Computed values

compound; case; method; Hirshfeld charge on Si [e]; min. signed Hirshfeld charge on one Cl atom [e]; most positive Hirshfeld charge on a single Cl atom [e]; hfac ligand Hirshfeld charge [e]
gaseous SiCl3(hfac); name: trichloro(hexafluoroacetylacetonato)silane; ωB97X-D3(BJ); 0.41; -0.09; -0.07; -0.17